amorphous In2O3, In atom (bonded to 4 O; 2.87 Å from the defect) at an O vacancy (charge 0; the missing O was bonded to 4 In; nearest metals In at 1.8 Å, In at 2.2 Å, In at 2.9 Å, In at 3.0 Å and In at 3.1 Å)
functional: LAK on r2SCAN geometries
remark: such values missed their lab check, which had only other elements; a learned potential made the glass; it may ionize in a larger cell; includes a lasting rearrangement of the glass
indium-115 quadrupolar coupling C_Q: 205 MHz

substitutional F at the O site in a-InGaZnO with In:Ga:Zn = 5:1:6, original O coordination: 1 Ga at 1.90 Å, 2 Zn at 1.97 and 2.12 Å, 1 In at 2.11 Å, electron chemical potential at the CBM, referred to half a molecule each of F2 and O2
functional: HISS
remark: a learned potential made the glass; not checked against measurements; one site in one model; includes a lasting rearrangement of the glass
formation energy in charge state -1: 1.01 eV

unimolecular decomposition of InCl3(OH2)(g) to InCl2(OH2)(g) and Cl(g)
functional: CCSD(T)//ωB97X-D3(BJ)
remark: not checked against measurements
BDE at 0 K: 3.87 eV

chlorine on Si sites in the tetragonal WSi2(110) / Ta-terminated WC-type TaN(0001) coincidence interface, solute coverage 1 atom per 0.71 nm², 4:9 coincidence cell, 0.2° rotation, TaN strained 3.1% and 2.3%
functional: DFT (r2SCAN)
remark: not checked against measurements; an idealized interface, with no sites tried inside the TaN; the host has moments that may be an artifact; the conductor would break within itself first
free surface segregation energy, bulk WSi2 substitutional site → WSi2 fracture surface (negative when surface-bound): -5.56 eV

amorphous Ga2O3, Ga atom (bonded to 4 O; 2.36 Å from the defect) at interstitial H (charge -1; as a hydroxyl; nearest metals Ga at 2.4 Å, Ga at 2.4 Å, Ga at 2.8 Å, Ga at 3.0 Å and Ga at 3.3 Å)
functional: LAK on r2SCAN geometries
remark: such values missed their lab check; a learned potential made the glass; metals trap two of the electrons, and in HSE06 such forms are almost never as stable as charge +1; includes a lasting rearrangement of the glass
NQCC C_Q for Ga-71: -14.8 MHz

gaseous TiCpBr⁺, doublet, cation of: bromo(cyclopentadienyl)titanium
functional: ωB97X-D3(BJ)
Hirshfeld atomic charge of Ti: 0.71 e
Cp ligand charge (Hirshfeld): 0.36 e
Hirshfeld atomic charge of Br: -0.07 e
Hirshfeld spin on Ti: 0.98
Hirshfeld spin population ρ_s(Cp): 0.04
Hirshfeld spin on Br: -0.01

surface decomposition of Al(CH3)2I* to Al(CH3)2* + I* on the Al termination of Al3Ti(110)
functional: harmonic transition-state theory on optB88-vdW//rev-vdW-DF2
remark: the same calculation in rev-vdW-DF2 missed its lab check on barriers; an adsorbate has partly split; no saddle, as the path falls straight to the products; further bonds break past the saddle
log10(k_1/s⁻¹), forward step, T = 200 °C: 12.2
log10(k_1/s⁻¹), forward step, T = 300 °C: 12.1
log10(k_1/s⁻¹), forward step, T = 400 °C: 12.1

the gas-phase dissociation GaCl2(NMe3) → GaCl2 + NMe3
functional: PBE0-D3(BJ)//ωB97X-D3(BJ)
remark: not checked against measurements
BDE at 0 K: 1.19 eV

the gas-phase dissociative electron attachment e⁻ + GeMe(SiH3) → Ge(SiH3) + CH3⁻
functional: PBE0-D3(BJ)//ωB97X-D3(BJ)
remark: not checked against measurements
thermochemical threshold at 0 K: 2.68 eV

InGaZnO4 in P2/m, Ga on Zn's site next to interstitial O, Ga and Zn ordered in rows, charge 0, spin 1/2, about C1 symmetry, nucleus: Ga with 5 O at 1.88 to 1.92 Å, part of the defect, 1.88 Å from the atom with the most spin
functional: PBEsol on HSE06 geometries
remark: this charge is never the stable one; the isotropic part lacks core polarization
⁶⁹Ga isotropic hyperfine coupling: -74.2 MHz
⁶⁹Ga anisotropic hyperfine parameter b (A∥ = a + 2b): 1.85 MHz

amorphous multicomponent oxide with In, Ga and Zn cations in a mole ratio of 5:1:3, O atom (bonded to 2 In and 1 Zn; 2.97 Å from the defect) at interstitial H (charge -1; as a hydroxyl; nearest metals Zn at 2.4 Å, In at 2.6 Å, Zn at 2.6 Å, In at 2.7 Å and Zn at 2.9 Å)
functional: DFT (r2SCAN)
remark: not checked against measurements; a learned potential made the glass; it may ionize in a larger cell; metals trap two of the electrons, and in HSE06 such forms are almost never as stable as charge +1; includes a lasting rearrangement of the glass; without the cell's charged background, about 0.2 eV higher per unit of positive charge; with the core hole its sign may differ
initial-state ΔBE(O 1s) vs. the O mean in the defect-free film: -0.57 eV
initial-state chemical shift of the O 1s XPS binding energy from the same atom's defect-free value: -0.29 eV

a free-standing (0001) film of 6 cation layers cut from hexagonal (P-3m1) La2O3, indexed on a 3.9 × 3.9 × 6.1 Å cell, bare
functional: one-shot HSE06 on r2SCAN+rVV10 orbitals and geometries
remark: not checked against measurements
surface energy (mean of both faces): 0.72 J/m²
energy relative to the bulk hexagonal (P-3m1) phase: 200.7 meV per cation

alpha-quartz silicon dioxide, Si vacancy complexed with C on the Si site, q = -3, S = 1/2, approximately C1 symmetry
functional: PBEsol on HSE06 geometries
remark: HSE06, which gave the structure, may spread the hole too far
total carbon spin population: 0.00 electrons
total oxygen spin population: 0.97 electrons
total silicon spin population: 0.03 electrons

gas-phase dissociative attachment (e + W(CO)4(NH3) → NH3 + W(CO)4⁻)
functional: PBE0-D3(BJ)//ωB97X-D3(BJ)
remark: not checked against measurements
thermochemical threshold at 0 K: -0.49 eV

O-vacancy complex with 2 N in place of 2 neighboring O, near the interface between amorphous HfO2 and the amorphous In2O3 beneath it, at a depth of 0.0 Å in amorphous HfO2 from interface 1
functional: HISS
remark: one site in one model; a metastable level in HSE06; the defect moves or rebonds away from this site; includes a wider rearrangement of the stack; the same calculation in HSE06 missed its lab check
E(+1/0) − E_V, with E_V of amorphous In2O3: 2.71 eV

clean TiN(100), MoCl5 adsorbed on a full inhibitor layer of acetylacetone (enol) (bound by Hacac → C5H7O2* + ½ H2; 3.4 per nm²), cell footprint 1.78 nm²
functional: rev-vdW-DF2//r2SCAN+rVV10
remark: not checked against measurements; the adsorbed precursor is ionized, so this holds only at about one per cell
molecular E_ads, negative for exothermic adsorption: -1.88 eV

the reaction CH3NCCH2* → CH3NCCH* + H* on Ru(10-11)
functional: RPBE//rev-vdW-DF2
activation energy from the adsorbed reactant: 0.51 eV
saddle-point energy with respect to the gaseous reactant: -1.63 eV

gas-phase reaction Mo(EtCp)2H2 + H2 → Mo(EtCp)H3 + EtCpH
functional: PBE0-D3(BJ)
remark: not checked against measurements; a ground state's spin is unsure
reaction enthalpy at 298 K: 317.0 kJ mol⁻¹
ΔS of reaction at T = 298 K and p = 1 bar: 124 J/(mol K)

unimolecular decomposition of WH4(g) to WH3(g) and H(g)
functional: CCSD(T)//ωB97X-D3(BJ)
remark: not checked against measurements
BDE at 0 K: 2.91 eV

3-layer stack of InSe in AbbA BaaB AbbA stacking, site order: bottom to top, uppercase = anion
functional: rev-vdW-DF2 with spin-orbit coupling
remark: not checked against measurements
VB maximum position w.r.t. the vacuum above the slab (at 0.15 of the Γ→K segment): -5.706 eV
layer-projected weight of the valence band maximum (VBM) on layer 1 from the bottom: 27 %
layer-projected weight of the valence band maximum (VBM) on layer 2 from the bottom: 47 %
layer-projected weight of the valence band maximum (VBM) on layer 3 from the bottom: 27 %
vacuum-aligned CBM at the Gamma point (top-side vacuum reference): -4.970 eV
CBM weight on layer 1 from the bottom: 32 %

Ge-substituted Pca2₁ ZrO2, 6.25% of cation sites, stress-free, one Zr30Ge2O64 SQS, most favourable unconstrained ferroelectric reversal path identified in a cell of 32 f.u.
functional: HSE06 on r2SCAN+rVV10 geometries
calculated VBM–CBM gap (at the transition state): 5.56 eV

SF6/Si(110):H, with each top-layer Si bonded to a single H, 0.80 intact molecules per nm²
functional: r2SCAN+rVV10
adsorbate net charge from Bader analysis: -0.02 e
adsorption-induced vacuum level shift: -0.03 eV

bare Cu(111) slab, Cl atom (bonded to 3 Cu of the surface; one of 2 alike) of reacted GaCl3 (split into ClGa (on Cu) and 2 × Cl (on Cu)), surface coverage 1.14 nm⁻²
functional: PBEsol ΔSCF on r2SCAN+rVV10 geometries
remark: its lab check passed, but had no case like this; other products may be lower
binding energy of the Cl 2p3/2 photoemission line (zero at the Fermi level, calibrated using one measured line): 198.35 eV

CH3N(CH2)CH3/CoAl(110) with mixed Al/Co termination
functional: rev-vdW-DF2
d(C_ads–Co_surf), shortest: 2.05 Å
d(C_ads–Al_surf), shortest: 2.41 Å
d(H_ads–Co_surf), shortest: 1.72 Å
d(N_ads–Al_surf), shortest: 2.08 Å
r(C–H) within the adsorbate: 1.18 Å
longest C–N bond in the adsorbed species: 1.51 Å

MoO2I adsorbed on Mo(110) precovered with 6.2 O per nm², 1.12 nm² cell
functional: optB88-vdW//rev-vdW-DF2
remark: the same calculation in rev-vdW-DF2 missed its lab check on clean surfaces; the layer rearranges into a higher form than its reference, and a lower one may exist; a bond is so stretched that an adsorbate may be little more than its pieces; an adsorbed state may be short-lived
change in adsorption energy relative to the clean surface (positive = weaker binding): 1.66 eV

amorphous multicomponent oxide with In, Ga and Zn cations in a mole ratio of 1:1:4, Zn atom (bonded to 4 O; 3.50 Å from the defect) at interstitial H (charge -1; as H on metal; nearest metals Zn at 1.7 Å, Zn at 1.7 Å, In at 2.8 Å, Ga at 3.0 Å and Zn at 3.4 Å)
functional: HSE06 on r2SCAN geometries
remark: such values missed their lab check; a learned potential made the glass; usually not the lowest form at this charge; the sign means little, as η is near 1
⁶⁷Zn quadrupole coupling C_Q (eQV_zz/h): 22.1 MHz

rutile stannic oxide in P42/mnm, Ti on the Sn site, charge +1, spin 1/2, about C2v symmetry, nucleus: Ti with 6 O at 1.85 to 2.21 Å, part of the defect, 2.21 Å from the atom with the most spin
functional: hybrid DFT (HSE06)
remark: transition-metal guests' couplings missed their lab check
A_iso(⁴⁷Ti): 2.34 MHz
titanium-47 axial hyperfine parameter b, defined by A∥ = a + 2b: -0.12 MHz

surface decomposition of SiBr2I* to SiBr2* + I* on the Si termination of TaSi2(10-12)
functional: r2SCAN+rVV10//rev-vdW-DF2
remark: the same calculation in rev-vdW-DF2 missed its lab check
activation energy from the adsorbed reactant: 0.08 eV

Al(N(CH3)2)2* + RhCl(CO)2* → Al(N(CH3)2)2Cl* + Rh(CO)2* on the Al/Rh-terminated RhAl(110) surface
functional: r2SCAN+rVV10//rev-vdW-DF2
remark: this method puts whole depositions too far uphill
Δ_rE for separately adsorbed species: -0.91 eV

fluorinated m-HfO2(-111) with 18.3 F/nm², reaction Hf* + F* + C2H6(g) → Hf(C2H5)* + HF(g) at a top Hf atom (originally bonded to already come out onto the surface, 6.3 Å from its site, and has 6 F), after surface restructuring, in a cell of 1.31 nm²
functional: HSE06-D3(BJ)//r2SCAN+rVV10
remark: not checked against measurements; the surface has many rebuilt forms, and lower ones may exist; the surface is metastable, as it has a lower form
ΔE_uptake of the ligand: 2.25 eV

amorphous SiOCN with 11% H (modelled as Si40O40N18C10H14), reaction Si-O + HF → Si-F + H-O of one molecule with one Si-O bond, at one 1.64 Å bond picked for a low product, with the attacked Si bonded to 3 O and 1 C, and the leaving O to 2 Si at an angle of 144° to the bond
functional: r2SCAN on r2SCAN+rVV10 geometries
remark: the same calculation in r2SCAN+rVV10 missed its lab check on reaction energies; the glass is a bond-switching model
product-state energy with the free molecule plus empty glass as the zero of energy (negative = more stable): -1.29 eV

In+Nb co-substituted HfO2 with the tetragonal P42/nmc structure (cation-site fractions: 6.25% In, 6.25% Nb), relaxed lattice parameters and positions (zero stress), one Hf28In2Nb2O64 SQS, no configurational averaging
functional: DFT (r2SCAN)
remark: not checked against measurements; the tetragonal cell is distorted, and is tetragonal only on average
shortest edge length of the pseudo-cubic unit cell: 5.072 Å
length of the middle pseudocubic axis: 5.077 Å
longest pseudocubic lattice constant: 5.223 Å